- Ag5Br2F5 [#2]: r²SCAN distance between the nearest silver and fluorine atoms 2.15 Å, distance between the nearest silver and bromine atoms 2.57 Å
- La8IrCu2 [#12]: r²SCAN distance between the nearest lanthanum and iridium atoms 2.82 Å, distance between the nearest lanthanum and copper atoms 2.93 Å
- RbEuAsS3 [#14]: r2SCAN+rVV10 elastic modulus c46 -0.7 GPa
- NiS2O6F2 [#147]: HSE06 calculated min. direct gap 6.14 eV
- Y5Ru4Cu [#123]: r²SCAN average volume per atom 19.8 Å³/atom
- Ca2YGaO [#123]: r²SCAN zz component of the Ca electric-field-gradient tensor in its principal axis system -2.79 ×10²¹ V/m², EFG asymmetry (Ca) 0.48, magnitude of the Ca quadrupole coupling constant 2.75 MHz, highest Ca NQR frequency 0.575 MHz, zz component of the Y electric-field-gradient tensor in its principal axis system -3.25 ×10²¹ V/m², EFG asymmetry (Y) 0.00
- LaAc5P6 [#12]: r2SCAN+rVV10 E_above_hull 6 meV atom⁻¹, energy of cohesion 5.48 eV atom⁻¹, volumetric mass density 6.62 g/cm³, SOC-corrected formation energy -1.751 eV atom⁻¹
- ordered Cs1.5Na0.5MgPb [#6]: r²SCAN effective mass of holes at an angle of 19° to [10−1] 0.87 m_0, effective hole mass parallel to b 2.8 m_0, effective mass of holes at an angle of 17° to [101] 4.5 m_0
- Ca3Cu2Ni(PO4)4 [P21]: r2SCAN+U average volume per atom 12.2 Å³/atom
- RhAl5 [#51]: r²SCAN hyperbolic spectral bandwidth Δ(ħω) 0.00 eV, mean imaginary dielectric constant ε₂ due to interband transitions at wavelengths of 800 to 2500 nm 48
- TlHg2Br5 [#63]: r2SCAN+rVV10 E_above_hull 34 meV atom⁻¹, energy of cohesion 2.03 eV atom⁻¹, volumetric mass density 6.57 g/cm³, SOC-corrected formation energy -0.595 eV atom⁻¹
- In5Te3 [#63]: r2SCAN+rVV10 plasma frequency ωp 2.77 eV, root-mean-square Fermi velocity 5.21 ×10⁵ m/s, ρλ 37.4 ×10⁻¹⁶ Ω m², min. plasma freq. 2.16 eV, plasma frequency along the direction where it is highest 3.67 eV, product of resistivity and electron mean free path along the most favourable axis 23.3 ×10⁻¹⁶ Ω m²